Computed values

Within r2SCAN+rVV10, rhombohedral Ba2PAt (space group R-3m, No. 166) is found to have an electron effective mass for density of states calculations of 1.1 m_e, a CB effective density of states at room temperature of 3.1e+19 cm⁻³, an energy separation to the next conduction band of 1.60 eV, an effective hole mass of 7.1 m_e, a m_h* (DOS) of 12 m_e and an effective density of states for holes at room temperature of 1.1e+21 cm⁻³.
Within HSE, monoclinic Pt3Rh4Co2 (space group C2/m, No. 12) is found to have a computed E_gap of 0.00 eV.
Within r²SCAN, hexagonal RbScSe2O6 (space group P63mc, No. 186) is found to have an ab-plane hole mass of 5.0 m_e and a hole mass parallel to the c-axis of 2.0 m_e.
triclinic C22H28K2O14 (space group P-1, No. 2) was studied in r2SCAN+rVV10, where its computed E_g (direct) equals 3.00 eV.
Mo3Cr3C (space group Fd-3m) was studied in r²SCAN, where its slope of ln(magnetic moment) vs. ln(volume) equals 7.86 and its bulk modulus equals 222 GPa.
Within r2SCAN+U, triclinic MnPO4F (space group P-1, No. 2) is found to have an average QTAIM charge of Mn of 2.18 e, an average QTAIM charge of P of 3.89 e, an average QTAIM charge of O of -1.36 e and an average QTAIM charge of F of -0.62 e.
rhombohedral Al2Pd3Li3 (space group R3m, No. 160) was studied in r²SCAN, where its 4d orbital population per Pd atom (occupied states) equals 9.4, its centroid of the occupied Pd 4d PDOS (E_F = 0) equals -3.40 eV, its 3p orbital population per Al atom (occupied states) equals 2.4 and its centroid of the occupied Al 3p PDOS (E_F = 0) equals -2.80 eV.
tetragonal Bi2AuPt7Sb2 (space group I4/mmm, No. 139) was studied in r²SCAN, where its σ_abs/V for a small spherical nanoparticle in water at λ = 400–700 nm equals 17 μm²/μm³ and its σ_abs/V for a small spherical nanoparticle in water at λ = 700–1350 nm equals 3.3 μm²/μm³.
tetragonal Ag2MgSb (space group P4/mmm, No. 123) was studied in r²SCAN, where its electric field gradient V_zz at Mg equals -0.20 ×10²¹ V/m², its EFG asymmetry parameter η at the Mg site equals 0.00, its size of the Mg NMR quadrupolar coupling C_Q equals 0.984 MHz, its highest Mg NQR frequency equals 0.295 MHz, its electric field gradient V_zz at Ag equals -1.21 ×10²¹ V/m² and its EFG asymmetry parameter η at the Ag site equals 0.14.
cubic Ga2RuNi (space group Fm-3m, No. 225) was studied in r²SCAN, where its bulk modulus equals 201 GPa.
Within r2SCAN+rVV10, monoclinic Tl4GeSe4 (space group C2/c, No. 15) is found to have a nearest-neighbour bond length d(Ge–Se) of 2.36 Å and a nearest-neighbour bond length d(Tl–Se) of 3.02 Å.
Within r²SCAN, tetragonal Fe4Ta3Ti (space group P4/mmm, No. 123) is found to have a magnitude of m_s(Ti) with SOC of 0.68 μB, a magnitude of m_s(Ta) with SOC of 0.32 μB and a total spin moment (SOC included) of 3.14 μB per formula unit.